First-principles data

tetragonal Ti5Si4 (100)/cubic AlSb (110) interface
functional: r2SCAN+rVV10 with HSE06 band edges
remark: this method failed a lab check: a barrier's change between two metals on one substrate
E_c − E_F at the interface: 1.19 eV
E_F − E_v at the interface: 0.360 eV

cubic Li2Se (111) on tetragonal KInTe2 (110), coincidence cell 2
functional: r2SCAN+rVV10 with HSE06 band edges
valence band offset of Li2Se with respect to KInTe2: -0.816 eV
conduction band offset of Li2Se with respect to KInTe2: 1.25 eV

tetragonal BaTiO3 (100) on tetragonal Rb2HgO2 (001), coincidence cell 2
functional: r2SCAN+rVV10 with HSE06 band edges
valence band offset of BaTiO3 with respect to Rb2HgO2: -1.84 eV
conduction band offset of BaTiO3 with respect to Rb2HgO2: -1.95 eV

PbTiO3–CaSnO3 heterointerface, (001) orientation, at the in-plane lattice constant of TbScO3
functional: a dielectric-dependent hybrid + spin-orbit coupling
valence band offset of PbTiO3 with respect to CaSnO3: 1.88 eV
computed E_g(PbTiO3): 2.45 eV
computed E_g(CaSnO3): 5.01 eV

monolayer ZrS3 in contact with VTe2
functional: r2SCAN+rVV10
unrelaxed work of adhesion: 0.281 J/m^2
interface distance d: 3.55 angstrom
work function Φ of the contact: 4.85 eV
VL shift on addition of the two-dimensional layer: 0.0830 eV

cubic LaS (100)/orthorhombic NiGe (011) junction
functional: r2SCAN+rVV10
interfacial work of separation: 1.67 J/m^2
shortest film–substrate distance: 2.82 angstrom
work function of LaS minus that of NiGe: -2.78 eV

Fm-3m Ag(100) on P42/mnm GeO2(100)
functional: r2SCAN+rVV10
shortest film–substrate distance: 2.35 angstrom
interface dipole Δ: -1.17 eV

WS2 on MoSSe
functional: r2SCAN+rVV10
interlayer binding energy: 17.8 meV Å⁻²
interlayer separation: 3.50 angstrom
interface dipole Δ: 0.0284 eV

cubic CaSe (100) on cubic GaAs (110)
functional: r2SCAN+rVV10 with HSE06 band edges
valence band offset of CaSe with respect to GaAs: -0.00249 eV
conduction band offset of CaSe with respect to GaAs: 1.54 eV

V2MnFe (space group Fm-3m), no spin
functional: r2SCAN
average volume per atom: 12 Å^3/atom

orthorhombic BeSiN2 (space group Pna21)
functional: HSE06
computed direct band gap: 6.67 eV

Mo(110) on ZrO2(100) (polar orthorhombic hafnia structure)
functional: r2SCAN+rVV10
interface spacing: 1.48 angstrom